Task: estimate the hybrid DFT (HSE06) result for H_i in the interfacial region of HfO2 on Ge(001) (0.2 Å into the amorphous HfO2 from interface 1, the upper (001) face of Ge against HfO2, bonded to 1 O at charge +1, bonded to 1 O at charge -1) (remark: one site in one model; one charge is only metastable; includes a wider rearrangement of the stack; the H stays a proton, with its electrons on the stack's own atoms; its depth differs with its charge; this method missed its lab check; includes rebonding).
Answer: vertical trap level ET − EV(Ge) for charge 0 → +1 0.09 eV, Franck-Condon relaxation energy in charge state +1 after the vertical transition from 0 0.72 eV and ΔQ (+1/0) 33.5 amu^½ Å